Computed values

Compound; Symmetry; System; Theory; Remark; Result
the gas-phase dissociative electron attachment e⁻ + BCl(OH2) → BCl⁻ + H2O; -; -; B2GP-PLYP-D3(BJ)//ωB97X-D3(BJ); not checked against measurements; reaction threshold energy from thermochemistry at 0 K 0.18 eV
β-trisilicon tetranitride; P6_3/m; vacancy–hydrogen defect pair (V(N)–H(i)), charge -3, Cs symmetry, local vibrational mode: the 2nd highest of 2, a bend or wag of H across its bond to Si, in a phonon gap; RPBE at r2SCAN's lattice; its lab check passed, but had no case like this; harmonic vibrational frequency 772 cm⁻¹
Mn in place of one Cu atom 1.2 Å below the Cu(110) surface; -; -; BEEF-vdW on rescaled rev-vdW-DF2 geometries; the same calculation in rev-vdW-DF2 missed its lab check on pure metals; "formation energy of substitutional Mn with respect to an isolated Mn atom and elemental solid Cu -2.96 eV; segregation energy relative to the equivalent site 3.7 Å below the surface (negative if this site is favored) -0.03 eV"
gas-phase reaction Ru(allyl)2(cod) + H2 → Ru(allyl)H(cod) + propene; -; cod: 1,5-cyclooctadiene; PBE0-D3(BJ); "not checked against measurements; oxidative addition wasn't searched"; "one-step activation enthalpy at 298 K relative to the separated reactants 104.3 kJ mol⁻¹; ΔS‡ (298 K, 1 bar), one step, relative to separated reactants -93 J/(mol K)"
the gas-phase reaction SeF2 → SeF + F; -; -; r2SCAN-D4//PBE0-D3(BJ); -; bond dissociation enthalpy (BDE) at 298 K 350.3 kJ mol⁻¹
polar orthorhombic (Pca21) HfO2 with Gd on 3.12% of the cation sites and Ta on 3.12% of the cation sites; -; stress-free boundary conditions, one quasirandom Hf30GdTaO64 simulation cell, whole-cell polarization switching that swaps polar and spacer layers; r2SCAN+rVV10; "this method missed its lab check; another path to the same state is lower; real films switch at far lower fields"; "homogeneous-switching coercive field from the path's steepest slope, forward 15.5 MV/cm; E_c,int from the path's maximum slope, backward direction 16.2 MV/cm"
amorphous InGaZnO_x (In/Ga/Zn molar ratio 3/1/1); -; "In atom (bonded to 6 O; 2.50 Å from the defect) at an O vacancy holding two H (charge +2; as one H on metal and a hydroxyl; the missing O was bonded to 3 In; nearest metals In at 1.8 Å, In at 2.5 Å, In at 2.7 Å, Zn at 3.3 Å and In at 3.5 Å)"; LAK on r2SCAN geometries; "such values missed their lab check, which had only other elements; a learned potential made the glass"; C_Q (e²qQ/h) of ¹¹⁵In -296 MHz
a-Al2O3; -; one N2 molecule, most favorable site in one cell, center to nearest glass atom 2.35 Å before insertion, shortest contact after insertion 2.20 Å for N–Al; r2SCAN+rVV10; "not checked against measurements; a learned potential made the glass; for the intact gas, which may also react with the glass"; "binding energy of the dissolved species in the host (free gas as zero, negative if bound) 1.38 eV; ZPE correction to E_sol 0.08 eV"